formula, functional, remark, result
a-GaInGeOx (Ga:In:Ge = 55:40:5), r2SCAN+rVV10, a learned potential made the glass, density 5.921 g/cc; Young modulus 110 GPa; ⟨CN_cation⟩ 5.03; bond length (mean) 2.008 Å; formation energy E_f -1.90 eV atom⁻¹
a-ZnInGeOx (Zn:In:Ge = 42:41:17), r2SCAN+rVV10, a learned potential made the glass, density 5.962 g/cc; Young modulus 92.5 GPa; ⟨CN_cation⟩ 4.84; bond length (mean) 2.037 Å; formation energy E_f -1.70 eV atom⁻¹
a-SnGaInZnOx (Sn:Ga:In:Zn = 61:19:12:8), r2SCAN+rVV10, a learned potential made the glass, density 6.438 g/cc; Young modulus 125 GPa; ⟨CN_cation⟩ 5.56; bond length (mean) 2.050 Å; formation energy E_f -1.79 eV atom⁻¹
amorphous tin hafnium oxide (Hf/(Sn+Hf) = 0.29), r²SCAN, a learned potential made the glass, total dielectric constant (electronic + ionic) 16.0
a-SnInAlOx (Sn:In:Al = 71:17:12), r2SCAN+rVV10, a learned potential made the glass, density 6.363 g/cc; Young modulus 126 GPa; ⟨CN_cation⟩ 5.72; bond length (mean) 2.060 Å; formation energy E_f -1.89 eV atom⁻¹
a-TaTiNbOx (Ta:Ti:Nb = 77:17:6), r2SCAN+rVV10, a learned potential made the glass, density 6.750 g/cc; Young modulus 87.5 GPa; ⟨CN_cation⟩ 5.56; bond length (mean) 1.942 Å; formation energy E_f -3.05 eV atom⁻¹
a-ZnHfSiOx (Zn:Hf:Si = 72:14:14), r2SCAN+rVV10, a learned potential made the glass, density 5.816 g/cc; Young modulus 101 GPa; ⟨CN_cation⟩ 4.44; bond length (mean) 1.961 Å; formation energy E_f -2.22 eV atom⁻¹
amorphous Si44N32C24 at 2.489 g/cm³, r2SCAN with HSE06's shift, a learned potential made the glass; this method failed a lab check: refractive index, n(633 nm) 2.484
a-TiLaTaOx (Ti:La:Ta = 59:36:5), r2SCAN with HSE06's shift, a learned potential made the glass, calculated optical band gap (Tauc) 4.28 eV; n(633 nm) 2.214
a-SiCaAlBOx (Si:Ca:Al:B = 57:17:14:12), r2SCAN+rVV10, a learned potential made the glass, bond length (mean) 1.811 Å; formation energy E_f -3.03 eV atom⁻¹
"a-Ge–As–S (22 at.% Ge, 41 at.% As and 37 at.% S)", r2SCAN with HSE06's shift, "a learned potential made the glass; this method failed a lab check: Tauc gap, between like materials", calculated optical band gap (Tauc) 1.34 eV
a-InSnZrOx (In:Sn:Zr = 43:40:17), r²SCAN, a learned potential made the glass, total dielectric constant (electronic + ionic) 17.2
"a-Hf-Si-Zr-O-N (cation ratio Hf:Si:Zr = 62:25:13, N/(N+O) = 0.47)", r2SCAN with HSE06's shift, a learned potential made the glass, calculated optical band gap (Tauc) 3.48 eV; n(633 nm) 2.302
"amorphous Ni–Co–B alloy (43 at.% Ni, 40 at.% Co and 17 at.% B)", r²SCAN, a learned potential made the glass, density 8.471 g/cc; mean number of nearest neighbours 12.0; bond length (mean) 2.406 Å; formation energy E_f 0.0302 eV atom⁻¹
amorphous Ta54Si10Te36 oxide, r²SCAN, a learned potential made the glass, total dielectric constant (electronic + ionic) 16.9
a-InWMgOx (In:W:Mg = 71:16:13), r2SCAN with HSE06's shift, a learned potential made the glass, calculated optical band gap (Tauc) 3.26 eV; n(633 nm) 2.065